Computed values

* NbPd4Au2 intermetallic (P1): r2SCAN Nb 4d PDOS at EF (states/eV/Nb atom) 1.23, Pd 4d PDOS at EF (states/eV/Pd atom) 0.34, Au 5d PDOS at EF (states/eV/Au atom) 0.12
* Ho3InN (Pm-3m): r2SCAN C_abs/V of a small sphere in water (400–700 nm) 14 μm²/μm³, C_abs/V of a small sphere in water (700–1350 nm) 1.7 μm²/μm³
* Ti5RhSb2 (titanium rhodium antimonide) (I4/mcm): r2SCAN Fermi-level density of states g(EF) in the presence of SOC 1.03 per eV per atom
* V9Ir (C2/m): r2SCAN DOS at EF 1.15 per eV per atom
* LaAu4Al8Ge (lanthanum gold aluminum germanide) (I4/mmm): r2SCAN 3p orbital population per Al atom (occupied states) 2.2, centre of gravity of the occupied Al 3p states with respect to the Fermi energy -3.92 eV, 4s orbital population per Ge atom (occupied states) 1.3, centre of gravity of the occupied Ge 4s states with respect to the Fermi energy -9.13 eV, 4p orbital population per Ge atom (occupied states) 3.1, centre of gravity of the occupied Ge 4p states with respect to the Fermi energy -3.36 eV
* IrTe6I3 (R-3c): r2SCAN+rVV10 E(VB) − E(VB−1) 0.00 eV
* RaMg2(AsO4)2 (R-3): r2SCAN As–O nearest-neighbor distance 1.66 Å, Mg–O nearest-neighbor distance 2.06 Å, Ra–O nearest-neighbor distance 2.97 Å
* LaCuBN (P4/nmm): r2SCAN perceptual lightness L* 65, redness (a*) 17, b* value 12, C*ab 21
* Ba2AuIn2 (Amm2): r2SCAN plasma frequency 3.53 eV, Fermi-surface rms average of vF 5.33 ×10⁵ m/s, bulk resistivity × electron mean free path 22.1 ×10⁻¹⁶ Ω m², min. plasma freq. 2.00 eV, ωp,max 4.25 eV, product of resistivity and electron mean free path along the most favourable axis 14.9 ×10⁻¹⁶ Ω m²
* Ca2Pd6Sb3 (calcium palladium antimonide) (P-62m): r2SCAN average Ca Bader charge 1.45 e, average Pd Bader charge -0.46 e, average Sb Bader charge -0.04 e
* Sc2HfRh3Si3 (scandium hafnium rhodium silicide) (Amm2): r2SCAN volume per atom 16 Å^3/atom
* TaNb5C6 (C2/m): r2SCAN ε1 at 633 nm -3.3, imaginary dielectric function ε2(633 nm) 9.6